Calculated properties

GGA-PBEsol run on trigonal AuCuSn6Zr10 [No. 162] (remark: doubtful: it includes the strain energy of another functional's geometry) finished: E_f = -0.63 eV per atom
GGA-PBE run on cubic N4NbZr3 [No. 221] finished: E_f = -1.56 eV per atom